Formula; Space group; Case; Functional; Remark; Result
As4Te3; R-3m; at p = 1.5 GPa; WC; -; computed band gap E_g 0.0 eV
PbTa2; I4/mmm; biaxial ε_∥ = -2.4%, (110) plane; DFT (PBEsol); -; "near-Fermi-level density of states (DOS, window half-width ≈ 0.2 eV) 0.405 states/eV per atom; average electron speed at the Fermi level 5.175 10⁵ m/s; elastic strain energy 24.25 meV atom⁻¹; mean in-plane stress (negative in compression) -8.871 GPa"
AlCu3; P4/mmm; -; DFT (PBEsol); -; near-Fermi-level density of states (DOS, window half-width ≈ 0.4 eV) 0.297 states/eV per atom
MnIrRhSn; Pmmm; -; MACE-MPA-0 (machine-learned potential); not the ground state; lowest zone-center optical phonon frequency (negative if imaginary) 108.1 1/cm
Ga4PAsSb2; I-4; -; DFT (PBEsol); -; "transverse elastic wave velocity in the polycrystal 2.701 km s⁻¹; elastic Debye temperature θ_D 306.5 K"
WMo8; I4/mmm; +2.4% biaxial strain in the (100) plane; DFT (r2SCAN); -; "near-Fermi-level density of states (DOS, window half-width ≈ 0.2 eV) 0.562 states/eV per atom; elastic strain energy 30.28 meV atom⁻¹; mean in-plane stress (negative in compression) 12.43 GPa"
ThCdRb2Se4; P2/m; -; PET-OMat-S (machine-learned potential); -; mean atomic volume 32 Å^3/atom
HgBe3S2Se2; Pmm2; -; DFT (PBEsol); -; "lowest zone-center optical phonon frequency (negative if imaginary) 32.58 1/cm; direction-averaged optical dielectric constant 7.027; mean long-wavelength refractive index 2.651"
stannite Cu2CdSnS4; I-42m; +3.6% uniaxial strain along [100], other dimensions held; DFT (PBEsol); -; "elastic strain energy 7.737 meV atom⁻¹; σ_uniaxial (tensile > 0) 3.269 GPa"
AlGa3P3N; Pmm2; -; DFT (LDA); doubtful: it includes the strain energy of another functional's geometry; formation energy -0.5 eV/atom
GaMg2Zr; I4/mmm; at the lattice parameters of ZrIn2Ga; DFT (r2SCAN); -; "average nearest-neighbour interatomic distance 2.904 Å; average distance from the Mg site to its 12 nearest neighbors 3.097 Å"
Cu2RhMg; P4/mmm; -; DFT (r2SCAN); -; near-Fermi-level density of states (DOS, window half-width ≈ 0.4 eV) 0.494 states/eV per atom
Li2RbSbBr6; R-3; (0001) in-plane biaxial strain of +1.6%, no out-of-plane cell relaxation; hybrid DFT (HSE06); without LO-TO splitting; highest-frequency Γ mode without LO–TO splitting 247 1/cm
ZnCuCa4; P4/mmm; -; DFT (LDA); -; formation energy -0.1 eV/atom
T′-lanthanum cuprate; -; (110) in-plane biaxial strain of +3%, no out-of-plane cell relaxation; DFT (LDA); -; "near-Fermi-level density of states (DOS, window half-width ≈ 0.2 eV) 0.148 states/eV per atom; elastic strain energy 25.53 meV atom⁻¹; mean in-plane stress (negative in compression) 9.208 GPa"
ordered NbS0.75Se1.25; P3m1; -; r²SCAN+D3(BJ); -; mean atomic volume 21 Å^3/atom
V5ZrO3; P31m; -; optB88-vdW+SOC; -; near-Fermi-level density of states (DOS, window half-width ≈ 0.2 eV) 0.841 states/eV per atom
IrCaSi3; I4mm; -; DFT (r2SCAN); -; formation energy -0.7 eV/atom
Ta3NaK2O9; P-3m1; -; DFT (PBEsol); -; mean atomic volume 13 Å^3/atom
NiPtTi2Ge2; R3m; uniaxial strain ε = +2% along [0001]; DFT (PBEsol); without LO-TO splitting; highest-frequency Γ mode without LO–TO splitting 288 1/cm
AlY3Mg2; P-3m1; -; r²SCAN+SOC; -; near-Fermi-level density of states (DOS, window half-width ≈ 0.2 eV) 0.869 states/eV per atom
RuPt; P4/mmm; -; DFT (LDA); -; lowest zone-center optical phonon frequency (negative if imaginary) 164.1 1/cm
GaCu3Sr; I4mm; -; DFT (LDA); -; computed band gap E_g 0.0 eV
Cr2SrC2; I4/mmm; biaxial ε_∥ = -1%, (001) plane; DFT (r2SCAN); -; "near-Fermi-level density of states (DOS, window half-width ≈ 0.2 eV) 0.528 states/eV per atom; spin polarisation in the vicinity of the Fermi level 29.32 %; largest on-site spin moment 1.740 μ_B; elastic strain energy 1.073 meV atom⁻¹; mean in-plane stress (negative in compression) -0.913 GPa"